1. orthorhombic WReAl2 (space group #51): DFT-r2SCAN theoretical density 12.00 g cm⁻³, decomposition energy (negative if stable) 18 meV per atom, E_coh per atom 5.95 eV/atom, DOS at the Fermi level 0.22 per eV per atom